Simulation summary

We ran PBEsol on PtAu (R-3m) and found that its density of electronic states g(E) within roughly 0.2 eV on either side of the Fermi level is 0.608 states/eV per atom and its ⟨v_F⟩ is 6.190 10⁵ m/s.